DFT results

At the r2SCAN level, the (11-20) surface of MgO2 (R-3m) (7.9 Å film) shows an ionization potential of 4.74 eV.
At the vdW-DF-C09 level, GaAlO3 (Cm) shows an average volume per atom of 10.1 Å³/atom.
At the BLYP level, AlIn₃P₂AsSb (No. 25) shows an energy relative to the composition-weighted average of In₄P₂AsSb and Al₄P₂AsSb in their Pmm2 forms of 11.51 meV per atom.
According to PBE, PtSb₂(101̄0) surface (No. 164) (3.5 Å slab) has a work function of 4.75 eV.